1. adsorbed Au monomer on W(110) stretched biaxially by 3%: r2SCAN+rVV10 shortest adatom–W bond length at the saddle point of the hop with the lowest activation energy 2.62 Å, height above the topmost atom of the clean surface at the saddle point of the lowest-barrier hop 2.16 Å, net atomic charge from Bader analysis at the saddle of the easiest hop -0.54 e, Hirshfeld spin moment (absolute value) of the diffusing adatom at the top of the lowest hopping barrier 0.00 Bohr magnetons
2. Ni monomer on the bare WC(0001) surface with W termination: r2SCAN+rVV10 d(ad–W), shortest, most stable site 2.44 Å, elevation above the unadsorbed surface's outermost atom at the energetically lowest site 1.76 Å, Bader charge at the preferred adsorption site -0.37 e, absolute Hirshfeld spin moment of the adatom at its most stable site 0.00 Bohr magnetons
3. a single Os adatom on bare tetragonal W2N(001), of the β-Mo2N type: rev-vdW-DF2 (remark: the surface is metastable, as it has a lower form) shortest adatom–W bond length at the saddle point of the hop with the lowest activation energy 2.36 Å, height above the topmost atom of the clean surface at the saddle point of the lowest-barrier hop 1.59 Å, net atomic charge from Bader analysis at the saddle of the easiest hop -0.48 e, Hirshfeld spin moment (absolute value) of the diffusing adatom at the top of the lowest hopping barrier 0.00 Bohr magnetons